Calculations on a surface Cu atom (bonded to 12 Cu, and to N of the adsorbate; 1.7 Å below the adsorbate-free surface's top heavy atom) beside adsorbed atomic N on bare Cu(100) (coverage 0.99 per nm²) with r²SCAN ΔSCF on r²SCAN+rVV10 geometries yield a Cu 2p3/2 binding energy (referenced to the Fermi level, calibrated to one measured line) of 932.69 eV, a Cu 2p3/2 BE shift from the substrate signal of -0.11 eV, a Cu 2p3/2 initial-state shift vs. the substrate line of -0.13 eV and a final-state contribution to the Cu 2p3/2 core-level shift relative to the substrate peak of 0.02 eV.